First-principles data

| Crystal | Symmetry | System | Method | Remark | Result |
|---|---|---|---|---|---|
| CdZn2SSe2 | I-4m2 | - | PET-OMAD-S (machine-learned potential) | - | K0 62 GPa |
| ordered AlP0.6As0.4 | I-4m2 | - | GFN1-xTB (tight binding) | - | atomic volume 21.5 Å³/atom |
| Ba2Ni2Pt | P-3m1 | - | LAK | - | mean density of states in a window of roughly ±0.4 eV centred on EF 0.772 states/eV per atom |
| Mg6SSe5 | C2/m | - | DFT (PBEsol) | - | hole eff. mass (directional harmonic avg.) 0.368 mₑ; polycrystalline shear modulus in the Voigt-Reuss-Hill approximation 45.69 GPa; Young's modulus E in the Hill approximation 111.6 GPa; Poisson's ratio (Hill) 0.221; isotropic aggregate VP 5.638 km/s; aggregate shear-wave velocity VS 3.374 km/s |
| Ca2SiGeO6 | Pmc2_1 | - | hybrid DFT (HSE06) | - | calculated Eg (direct) 5.913 eV |
| AgIn4 | C2/m | - | hybrid DFT (HSE06) | - | calculated band-gap energy 0.00 eV |
| mohite (dicopper tin trisulfide) | - | +1% axial strain in the [001] direction | MACE-MPA-0+D3(BJ) (machine-learned potential) | - | E(ε) − E(0) 0.350 meV per atom; applied uniaxial stress (σ > 0 for tension) 0.583 GPa |
| ScCuSTe | C2/m | - | SevenNet-l3i5+D3(BJ) (machine-learned potential) | - | K0 56 GPa |
| Ti3W5 | C2 | - | SevenNet-l3i5 (machine-learned potential) | - | K0 203 GPa |
| Ga4PBiSb2 | Pmm2 | - | DFT-LDA | - | Debye characteristic temperature from elastic data 266.6 K |
| BaVO2H | P4/mmm | - | SOGGA | - | mean density of states in a window of roughly ±0.2 eV centred on EF 0.390 states/eV per atom; spin polarization P close to the Fermi level 52.71 %; maximum spin magnetic moment on a single atom 1.635 μ_B |
| LiNaNb2S6 | Pmm2 | - | DFT-LDA | - | calculated Eg (direct) 0.287 eV |
| Zr3Nb3C4 | C2 | - | DFT (r2SCAN) | - | ρ 7.043 g/cm3; mean nearest-neighbour (NN) spacing 2.226 angstrom; cell length a 9.744 angstrom; lattice constant b 5.620 angstrom; cell length c 6.109 angstrom; β (conventional cell) 122.2 ° |
| InCrO2 | R-3m | - | DFT (r2SCAN) | - | cell length a 3.001 angstrom; cell length c 19.51 angstrom; ρ 6.510 g/cm3; mean nearest-neighbour (NN) spacing 2.063 angstrom; average bond length from Cr to its 6 closest atoms 2.000 angstrom |
| Mg2ScSn | P4/mmm | external pressure of 6 GPa | HISS | - | mean density of states in a window of roughly ±0.2 eV centred on EF 0.267 states/eV per atom; ⟨vF⟩ 8.575 10⁵ m/s |
| TiSnO4 | I4_1md | - | hybrid DFT (HSE06) | - | atomic volume 11.2 Å³/atom |
| Fe3Pt2Ni | P4/mmm | - | hybrid DFT (HSE06) | doubtful: the cells may be in different spin or electronic states, so their differences needn't come from the stated change | mean density of states in a window of roughly ±0.4 eV centred on EF 0.308 states/eV per atom; spin polarization P close to the Fermi level -37.40 %; maximum spin magnetic moment on a single atom 3.522 μ_B |
| NbPtIr4 | F-43m | - | r2SCAN-L | - | mean density of states in a window of roughly ±0.2 eV centred on EF 1.237 states/eV per atom |
| BaSrSn2Te4 | P2/m | - | rev-vdW-DF2 | - | formation energy per atom -1.01 eV atom⁻¹ |
| Fe2AlSi | P4/mmm | biaxial ε∥ = -1.2%, (100) plane | MACE-MPA-0 (machine-learned potential) | - | frequency of the lowest Γ-point optical mode (negative values denote imaginary frequencies) 200.4 cm^-1 |
| RbYSTe | R3m | - | PET-MAD-S 1.6 (machine-learned potential) | - | frequency of the lowest Γ-point optical mode (negative values denote imaginary frequencies) 72.79 cm^-1 |
| KTlS | P2_1/m | - | revPBE0 | - | atomic volume 34.1 Å³/atom |
| lanthanum yttrium oxide | P-3m1 | +2% axial strain in the [0001] direction | AM05 | - | calculated band-gap energy 4.02 eV |
| AgNb2B6 | P6/mmm | - | PBEsol+DMFT | - | largest lasting magnetic moment of any d shell in the paramagnetic regime 0.062 μ_B; largest equal-time local magnetic moment of any d shell 1.681 μ_B; effective mass enhancement 1.062 |